Calculated properties

[GGA-PBEsol] orthorhombic ClKORb2 (#63), neutral rubidium vacancy, vs. pure elements, 30 atoms/cell: energy of formation = 1.98 eV
[r2SCAN+rVV10] YHf2Ni9 (C2/m), neutral Hf-on-Ni antisite (site 3 of 3), 36-atom cell, from the pure elements (remark: doubtful: it includes the strain energy of another functional's geometry): energy of formation = 0.82 eV